Computed values

## monoclinic In2RbCsO2 in Cm
SevenNet-l3i5 (machine-learned potential) results
min. optical phonon freq. at Γ (imag. as negative): 29.44 cm^-1

## rhombohedral BiTlNaRb in R3m
GGA-PBEsol results
min. optical phonon freq. at Γ (imag. as negative): 49.08 cm^-1

## ScIn3AlN5 in Imm2
GGA-PBEsol results
min. optical phonon freq. at Γ (imag. as negative): 79.22 cm^-1

## Cu4As in I4/m
PET-MAD-S 1.6 (machine-learned potential) results
min. optical phonon freq. at Γ (imag. as negative): 115.1 cm^-1

## tetragonal HgNaCsTe2 in I-4m2
SevenNet-l3i5 (machine-learned potential) results
min. optical phonon freq. at Γ (imag. as negative): 32.09 cm^-1

## orthorhombic Ru5Y6Mg in Immm
GGA-PBEsol results
min. optical phonon freq. at Γ (imag. as negative): 86.39 cm^-1

## monoclinic Al6Pd5 in C2/m
GGA-PBEsol results
remark: doubtful: it relaxed to a cell whose proportions differ from the given one's by over 8%
min. optical phonon freq. at Γ (imag. as negative): 99.57 cm^-1

## monoclinic Cu2Au4Sr3 in C2/m
GGA-PBEsol results
min. optical phonon freq. at Γ (imag. as negative): 34.44 cm^-1

## rhombohedral Al4CuNi2 in R3m
EAM (force field) results
remark: doubtful: it relaxed to a cell whose proportions differ from the given one's by over 8%
min. optical phonon freq. at Γ (imag. as negative): 47.80 cm^-1

## tetragonal IrSc2O6 in P42/mnm
MACE-MPA-0 (machine-learned potential) results
min. optical phonon freq. at Γ (imag. as negative): 93.87 cm^-1

## Mg5Zn4 in I4/mmm
PET-MAD-S 1.6 (machine-learned potential) results
min. optical phonon freq. at Γ (imag. as negative): 44.40 cm^-1

## orthorhombic MoScB2 in Amm2
MACE-MPA-0 (machine-learned potential) results
min. optical phonon freq. at Γ (imag. as negative): 201.1 cm^-1

## monoclinic Pd2Co5 in C2/m
GGA-PBEsol results
min. optical phonon freq. at Γ (imag. as negative): 109.6 cm^-1

## tetragonal TaLaGe in P4/nmm
MACE-MPA-0 (machine-learned potential) results
min. optical phonon freq. at Γ (imag. as negative): 69.44 cm^-1

## NbMnFeAl in F-43m
SevenNet-0 (machine-learned potential) results
min. optical phonon freq. at Γ (imag. as negative): 171.7 cm^-1

## Hf2ZrCo3 in P4/mmm
GGA-PBEsol results
min. optical phonon freq. at Γ (imag. as negative): 58.85 cm^-1

## trigonal Ga2Ni3Mn in P-3m1
PET-OMat-S (machine-learned potential) results
min. optical phonon freq. at Γ (imag. as negative): 79.84 cm^-1

## orthorhombic Ni2PtFe3 in Cmmm
MACE-MPA-0 (machine-learned potential) results
min. optical phonon freq. at Γ (imag. as negative): 120.7 cm^-1

## TiFe2Al5 in I4/mmm
EAM (force field) results
min. optical phonon freq. at Γ (imag. as negative): 115.1 cm^-1

## monoclinic Bi2FeF8 in C2/m
SevenNet-l3i5 (machine-learned potential) results
min. optical phonon freq. at Γ (imag. as negative): 66.38 cm^-1

## cubic CoPTe in P213
PET-OMat-S (machine-learned potential) results
min. optical phonon freq. at Γ (imag. as negative): 108.2 cm^-1

## monoclinic Sr5BaO6 in C2/m
rigid-ion Morse (force field) results
min. optical phonon freq. at Γ (imag. as negative): 100.7 cm^-1

## rhombohedral Zn4CdSe2Te3 in R3m
GGA-PBEsol results
min. optical phonon freq. at Γ (imag. as negative): 25.13 cm^-1

## Zr2VSe6 in R-3
rVV10 results
min. optical phonon freq. at Γ (imag. as negative): 66.63 cm^-1

## tetragonal La5P4S in I4/mmm
SevenNet-0 (machine-learned potential) results
min. optical phonon freq. at Γ (imag. as negative): 44.00 cm^-1

## tetragonal Cu5Ag2 in I4/mmm
MACE-MPA-0 (machine-learned potential) results
min. optical phonon freq. at Γ (imag. as negative): 62.95 cm^-1

## monoclinic ZrInAgTe3 in P21/m
GGA-PBEsol results
min. optical phonon freq. at Γ (imag. as negative): 32.36 cm^-1

## hexagonal GaZnZr4C2 in P-6m2
SevenNet-l3i5 (machine-learned potential) results
min. optical phonon freq. at Γ (imag. as negative): 64.73 cm^-1

## monoclinic Sn2CuPdLa in P21/m
PET-OMat-S (machine-learned potential) results
min. optical phonon freq. at Γ (imag. as negative): 29.85 cm^-1

## tetragonal Ga2Co3 in P4/mmm
GGA-PBEsol results
min. optical phonon freq. at Γ (imag. as negative): 83.33 cm^-1

## tetragonal TiHfB4 in I-4m2
SevenNet-0+D3(BJ) (machine-learned potential) results
min. optical phonon freq. at Γ (imag. as negative): 176.4 cm^-1

## monoclinic NiHf4Ge4 in C2/m
GGA-PBEsol results
min. optical phonon freq. at Γ (imag. as negative): 80.29 cm^-1